| Crystal | Space group | System | Theory | Remark | Result |
|---|---|---|---|---|---|
| Pb5Si3 | Cm, no. 8 | cell parameters taken from Sn5Si3 | DFT (PBEsol) | - | density of states within about 0.2 eV of the Fermi level 0.127 states/eV per atom |
| Al4S5Te | P1, no. 1 | - | DFT (r2SCAN) | - | mean electronic relative permittivity 5.069; long-wavelength refractive index (mean over directions) 2.251 |
| C5Mo2W2Zr | P3m1, no. 156 | cell parameters taken from TaW2Mo2C5 | OFR2 | - | density of states within about 0.2 eV of the Fermi level 0.368 states/eV per atom |
| Se2Ta | R-3m, no. 166 | biaxial ε_∥ = +2%, (0001) plane | LDA+SOC | - | density of states within about 0.2 eV of the Fermi level 0.644 states/eV per atom; mean Fermi velocity 4.224 10⁵ m/s |
| GeSe | R-3m | - | DFT (LDA) | - | lowest optical phonon at the zone centre (negative if imaginary) 71.49 cm⁻¹ |
| Cd4HgSe5 | R3m, no. 160 | - | DFT (r2SCAN) | - | formation energy -0.7 eV per atom |
| Ru5Si4Ti | P4/mmm, no. 123 | - | MACE-MPA-0 (machine-learned potential) | - | volume 13 Å³ per atom |
| N4Sr2TiZr | P4mm, no. 99 | - | DFT (LDA) | doubtful | mean electron effective mass 0.27 electron masses |
| AgCaLaSe3 | P21/m, no. 11 | - | rSCAN | - | hole mass (harmonic mean over directions) 0.694 m_e |
| C4V3W | Amm2, no. 38 | cell parameters taken from WSi3C4 | r2SCAN+SOC | - | density of states within about 0.2 eV of the Fermi level 0.659 states/eV per atom |
| Ag2BaSn2 | I4/mmm, no. 139 | biaxial ε_∥ = +1.5%, (100) plane | hybrid DFT (HSE06) | - | computed band gap 0.0 eV |
| Nb2PtS4Se2 | P3m1 | - | rVV10 | - | elastic constant C33 46.18 GPa; elastic constant C44 14.36 GPa; Poisson's ratio (Hill average) 0.256 |
| KBa2SbO | P4/mmm | - | PBEsol0 | - | computed smallest direct gap 1.472 eV |
| AuBaGaGe2 | I-4m2, no. 119 | - | rev-vdW-DF2 | - | computed band gap 0.0 eV |
| Ga3In2P4Sb | Imm2 | - | HSE12s | - | volume 24 Å³ per atom |
| Cd2S3SeZn2 | P1, no. 1 | - | WC | - | formation energy -0.6 eV per atom |
| Mg4SSe4Zn | R3m, no. 160 | - | SCAN+rVV10 | doubtful: it includes the strain energy of another functional's geometry | formation energy -1.3 eV per atom |
| NbPd2Zn3 | P4mm, no. 99 | - | MACE-MPA-0 (machine-learned potential) | - | shear modulus (Hill average) 38.36 GPa; Young's modulus (Hill average) 103.9 GPa; elastic constant C11 163.3 GPa; elastic constant C12 98.25 GPa; elastic constant C13 110.0 GPa; elastic constant C33 123.0 GPa |
| RbHgBiBrCl5 | P1 | - | LAK | - | mean electron effective mass 0.97 electron masses |
| MoN3NbZr | P6322, no. 182 | - | DFT (PBEsol) | - | volume 11 Å³ per atom |
| Li2Na2SSe | P4mm, no. 99 | - | WC | doubtful | hole mass (harmonic mean over directions) 0.652 m_e |
| Be2Zn3S2Se3 | R3m | - | DFT (PBEsol) | - | formation energy -0.8 eV per atom |
| Ga7P4Sb3 | R3m | - | DFT (PBEsol) | - | lowest optical phonon at the zone centre (negative if imaginary) 30.58 cm⁻¹; mean lattice thermal conductivity at 300 K 14.10 W/(m K); lattice thermal conductivity across the c axis at 300 K 16.68 W/(m K); lattice thermal conductivity along the c axis at 300 K 8.942 W/(m K); mean lattice thermal conductivity at 300 K with a single isotope of each element 14.38 W/(m K) |
| Bi2GeMg | I-42d, no. 122 | - | hybrid DFT (HSE06) | - | formation energy 0.0 eV per atom |